1. Sr3Ca2Bi3 (P63/mcm), compare: mixture: PBEsol against the same mixture relaxed again E(compound) − E(competing-phase mixture) in PBEsol 3 meV/atom
2. Zr2Ti2GaC3 (P6_3/mmc), compare: mixture: PBEsol against the same mixture relaxed again E(compound) − E(competing-phase mixture) in PBEsol 43 meV/atom
3. Cu2Ta4O11 (C2/c), compare: mixture: PBEsol against the same mixture relaxed again E(compound) − E(competing-phase mixture) in PBEsol 30 meV/atom
4. Ni2Si3 (P6_3/mmc), compare: mixture: PBEsol against the same mixture relaxed again E(compound) − E(competing-phase mixture) in PBEsol 17 meV/atom
5. TiSn2O4 (P4_2/mbc), compare: mixture: PBEsol against the same mixture relaxed again E(compound) − E(competing-phase mixture) in PBEsol -7 meV/atom
6. Zr3N (R-3c), compare: mixture: PBEsol against the same mixture relaxed again E(compound) − E(competing-phase mixture) in PBEsol 9 meV/atom
7. Y2Ge (P-62m), compare: mixture: PBEsol against the same mixture relaxed again E(compound) − E(competing-phase mixture) in PBEsol 86 meV/atom
8. NbNiB3 (Cmcm), compare: mixture: PBEsol against the same mixture relaxed again E(compound) − E(competing-phase mixture) in PBEsol 25 meV/atom
9. PtAg6 (R-3m), compare: mixture: PBEsol against the same mixture relaxed again E(compound) − E(competing-phase mixture) in PBEsol 57 meV/atom
10. Ti2AsTe2 (R-3m), compare: mixture: PBEsol against the same mixture relaxed again E(compound) − E(competing-phase mixture) in PBEsol -9 meV/atom
11. Zr3AlC2 MAX phase, compare: mixture: PBEsol against the same mixture relaxed again E(compound) − E(competing-phase mixture) in PBEsol 3 meV/atom
12. eta-Nb3Cr3C, compare: mixture: PBEsol against the same mixture relaxed again E(compound) − E(competing-phase mixture) in PBEsol 19 meV/atom
13. NaTa3N5 (Cmcm), compare: mixture: PBEsol against the same mixture relaxed again E(compound) − E(competing-phase mixture) in PBEsol 33 meV/atom
14. C54 TiGe2, compare: mixture: PBEsol against the same mixture relaxed again E(compound) − E(competing-phase mixture) in PBEsol -60 meV/atom
15. Sn5Se4 (P2_1/c), compare: mixture: PBEsol against the same mixture relaxed again E(compound) − E(competing-phase mixture) in PBEsol 95 meV/atom
16. Hf3Co2Si3 (Cmcm), compare: mixture: PBEsol against the same mixture relaxed again E(compound) − E(competing-phase mixture) in PBEsol 8 meV/atom